Computed values

## one Ne atom on free-standing graphene with a trivacancy, at the penetration transition state
RPBE-D3(0) on r²SCAN+rVV10 geometries results
remark: the spin state depends on the k-mesh
magnetic moment from the integrated net spin density: 0.97 Bohr magnetons

## one NO molecule on freestanding N-doped porous graphene (pore of one missing six-atom ring, 6 substitutional N atoms at the rim), in the physisorbed state
rev-vdW-DF2 on r²SCAN+rVV10 geometries results
remark: the spin state depends on the k-mesh
magnetic moment from the integrated net spin density: 0.49 Bohr magnetons

## a Si dangling bond (backed by two C and one N) with As in place of the Si near the interface of nitrided SiO2 on 4H-SiC(11-20), 0.7 Å into the 4H-SiC from interface 2
HSE06 results
remark: one site in one model
total spin moment in charge state -2: 0.00 Bohr magnetons
nearest-neighbour distance of the As atom (As–N), q = -2: 1.990 angstrom
IAO charge of the As atom, charge state -2: 0.17 e

## N vacancy plus H close to the interface between Al2O3 and the (0001) face of GaN, 1.5 Å inside GaN from interface 1, Al2O3/GaN on the (0001) Ga face
HSE06 results
remark: one site in one model; the passivant doesn't stay bonded at the defect; its depth differs with its charge
total spin moment in charge state +2: 0.00 Bohr magnetons
nearest-neighbour distance of the H atom (H–O), q = +2: 0.968 angstrom
IAO charge of the H atom, charge state +2: 0.41 e